Calculated properties

HSE06+D3(BJ) run on CuH2N (space group P-421m) (remark: doubtful: it relaxed to a cell whose proportions differ from the given one's by over 8%) finished: V/N = 7.2 A^3/atom
DFT (PBEsol) run on ordered NbTiGe0.5Si0.5 (space group P4mm) finished: ΔEf = -0.62 eV per atom
r2SCAN meta-GGA run on Zr3PdPt2Zn3In3 (space group Imm2), at 10 GPa finished: V/N = 16.8 A^3/atom
r2SCAN meta-GGA run on ordered BaLaAs0.5P0.5 (space group Imma) finished: crystallographic density Dx = 5.577 g cm⁻³, average nearest-neighbor distance = 3.296 Å, lattice parameter along the a axis = 6.593 Å, b-axis length = 6.597 Å, lattice parameter c = 18.02 Å, mean distance d_avg of the 8 nearest atoms from the La site = 3.275 Å
optB88-vdW run on Ti3Te5Se (space group R3) finished: ΔEf = -0.88 eV per atom
PET-MAD-S 1.6 (machine-learned potential) run on ordered InAs0.8Sb0.2 (space group R3m), +1.5% axial strain along [11-20] at fixed cross-section finished: E(ε) − E(0) = 1.760 meV atom⁻¹, uniaxial stress (tension positive) = 1.285 GPa
evGW@r2SCAN run on CsInSe2 (cesium indium selenide) (space group C2/c) finished: calculated VBM–CBM gap = 3.98 eV; vs measured: CsInSe2 (phase not stated): band gap 2.81 eV
AM05 run on TaV2Pd9 intermetallic (space group P-3m1) finished: magnetic moment = 0.30 Bohr magnetons per atom
PBEsol on HSE06 bands + SOC run on wurtzite indium nitride (space group P6_3mc) finished: directionally averaged electron mobility at room temperature = 6073 cm² V⁻¹ s⁻¹, 300 K electron mobility parallel to the basal plane = 6246 cm² V⁻¹ s⁻¹, c-axis component of the electron mobility tensor at room temperature = 5727 cm² V⁻¹ s⁻¹, electron mobility along the stress direction at room temperature = 6246 cm² V⁻¹ s⁻¹, average electron mobility perpendicular to the stress at room temperature = 5986 cm² V⁻¹ s⁻¹, μh (300 K, directional average) = 54.29 cm² V⁻¹ s⁻¹; vs measured: electron mobility 3200 cm²/(V s) (wurtzite, 298 K, low doping), electron mobility 3200 cm²/(V s) (wurtzite), hole mobility 30 cm²/(V s) (wurtzite, 300 K)
MACE-MPA-0 (machine-learned potential) run on orthorhombic perovskite lanthanum indate finished: ΔEf = -2.68 eV per atom
HSE06+D3(BJ) run on C2I4S2 (space group P2_1/c) finished: calculated VBM–CBM gap = 2.48 eV
HSE06+BSE run on SrHfAs2O8 (space group P-3m1) finished: lowest direct exciton binding energy = 0.931 eV, EX (lowest bright state) = 4.909 eV, n at 589 nm including e–h interaction = 1.872
PET-MAD-S 1.6 (machine-learned potential) run on Zr2Ti3VO2 (zirconium titanium vanadium oxide) (space group Imm2), uniaxial strain ε = -2.4% along [010] (remark: without LO-TO splitting) finished: top zone-centre optical mode = 533 1/cm
PBE0 run on ZnIn2SiN4 (space group I-42m) finished: calculated smallest valence-to-conduction band gap at the same k-point = 3.040 eV
r2SCAN meta-GGA run on GaAl5PAs5 (space group P3m1), +2.4% isotropic strain within the (0001) plane finished: εs = 10.9
PBEsol+D3(BJ)+SOC run on silver indium sulfide (space group R3m) finished: electronic DOS in a window of about ±0.2 eV centered on the Fermi energy = 0.171 states/eV per atom, ⟨vF⟩ = 2.605 10⁵ m/s